DFT results

Q: What does HSE06-D3(BJ)//r²SCAN+rVV10 give for a neutral Al atom on Si's site in clean Si(001)-2×1 treated in a periodic cell of four dimers (1.18 nm² cell) (remark: r2SCAN+rVV10 missed its lab check; includes a rearrangement of the surface; may include the trapping of the dopant's carrier)?
A: The second-layer (first subsurface layer) segregation energy, referenced to the ninth layer, negative if favourable is -0.86 eV.

Q: What does HSE06-D3(BJ)//r²SCAN+rVV10 give for a neutral Sb atom on Si's site in clean P/Si(001)-2×1 (2.36 nm² cell) (remark: r2SCAN+rVV10 missed its lab check; a carrier lies partly on the slab's underside; a state is metallic, and so sensitive to the k-mesh; its electronic state is in doubt)?
A: The segregation energy, ninth to second atomic layer, negative values favorable is -0.53 eV, the segregation energy, ninth to third atomic layer between the dimer rows, negative values favorable is -0.37 eV, the E_seg (9th → 4th atomic layer, between the dimer rows), negative when favorable is -0.28 eV, the segregation energy from the ninth atomic layer to the fourth atomic layer (under a dimer row), negative if favorable is -0.02 eV and the segregation energy from the ninth atomic layer to the sixth atomic layer, negative if favorable is -0.11 eV.

Q: What does HSE06-D3(BJ)//r²SCAN+rVV10 give for a neutral S atom on C's site in bare diamond(001) surface, 2×1 reconstructed (1.01 nm² cell) (remark: r2SCAN+rVV10 missed its lab check; a carrier lies partly on the slab's underside; a structure isn't fully relaxed; its electronic state is in doubt; the reference's carrier lies at the surface, so it depends on that one's depth)?
A: The second-layer (first subsurface layer) segregation energy, referenced to the ninth layer, negative if favourable is -6.17 eV.

Q: What does rev-vdW-DF2//r²SCAN+rVV10 give for a neutral Pb atom on Si's site in clean Si(001)-2×1 terminated by a monolayer of P (2.36 nm² cell) (remark: r2SCAN+rVV10 missed its lab check)?
A: The second-layer (first subsurface layer) segregation energy, referenced to the ninth layer, negative if favourable is -0.76 eV, the third-layer segregation energy between the dimer rows, referenced to the ninth layer, negative if favourable is -0.58 eV, the E_seg(9→4), inter-row site, negative = favourable is -0.41 eV, the segregation energy from the ninth to the fourth atomic layer (under a dimer row), negative if favourable is 0.30 eV and the segregation energy from the ninth to the sixth atomic layer, negative if favourable is -0.02 eV.